First-principles data

triclinic CaMg₇Si₈O₂₄ (P1, no. 1) was studied in r²SCAN, where its net moment equals 0.00 μB/atom.
Within r²SCAN+rVV10, the (110) surface of PbSnS2 (Pmc21) is found to have a surface energy of 0.40 J/m2.